Simulation summary

GeSi2N4 [R3m], neutral vacancy on the germanium sublattice (V_Ge) (4-fold site), vs. pure elements, 28 atoms/cell
functional: r²SCAN
remark: doubtful: it includes the strain energy of another functional's geometry
E_f: 8.72 eV

Al5P2As3 [Cm], neutral As vacancy (site 1 of 3), 30-atom cell, from the pure elements
functional: PBE+D3
remark: doubtful: it includes the strain energy of another functional's geometry
E_f: 3.93 eV

HfTiSi4 [F222], neutral Si vacancy (next to 3 Hf, 9 Si and 2 Ti), 36-atom cell, from the pure elements
functional: GGA-PBE
E_f: 2.33 eV

Sn2PtS3Se3, neutral vacancy on the selenium sublattice (V_Se) (site 1 of 3) in a sheet, vs. pure elements, 27 atoms/cell
functional: MACE-MPA-0 (machine-learned potential)
E_f: 1.33 eV